Crystal, Space group, Functional, E_f [eV atom⁻¹], experimental value
211 MAX phase Nb₂AlC, -, DFT-r2SCAN, -0.60, -
Bi₄Te₅S, Cm, r2SCAN+rVV10, -0.28, -
MoO₃, R3c, DFT-r2SCAN, -2.06, "MoO3 (phase not stated): formation enthalpy -745.6 kJ/mol (298 K, nonstoichiometric compound)"
Ti₂Se₃, R3̄, DFT-r2SCAN, -1.35, -
Mg15ZnO16, P4/mmm, DFT-r2SCAN, -2.88, -
Dy2Co(SO4)2(TeO3)2, P-1, r2SCAN+U, -2.15, -
Tl₃CoCl₅, I4/mcm, r2SCAN+U+rVV10, -1.13, -
PuOCl, P4/nmm, DFT-r2SCAN, -3.13, "formation enthalpy -222.7 kcal/mol, or -3.219 eV/atom (298 K)"
Sr₆Al₇O₁₆, I4̄3d, DFT-r2SCAN, -3.25, -
BaLaCuO₂(BO₃), P4bm, DFT-r2SCAN, -2.73, -
Li₂MnSnS₄, Pc, DFT-r2SCAN, -1.08, -
CaIrO₄, P2₁, DFT-r2SCAN, -1.59, -
NaNbSe2, P63/mmc, DFT-r2SCAN, -1.20, -
Ag₂Si₂O₅, Pbcn, DFT-r2SCAN, -2.03, -
3R-CuRhO₂, -, DFT-r2SCAN, -0.80, -
RbAuBr₂Cl₂, C2/c, r2SCAN+rVV10, -1.03, -